| Formula | Case | Functional | Remark | Boron-hydrogen distance in the activated complex (bond being broken) [angstrom] | Absolute value of the transition-state imaginary frequency, frozen slab [cm⁻¹] | net Bader charge of the adsorbate at the transition state [e] | Zero-point energy correction to the forward activation energy [eV] |
|---|---|---|---|---|---|---|---|
| dissociation of adsorbed BH into adsorbed B and H on Mo(110) with 8.9 preadsorbed Cl atoms per nm² | surface cell area 1.12 nm² | rev-vdW-DF2 | the barrier may be too high, as the path starts above the reactants' lowest state; the layer rearranges into a higher form than its reference, and a lower one may exist | 1.75 | 755 | -0.94 | -0.05 |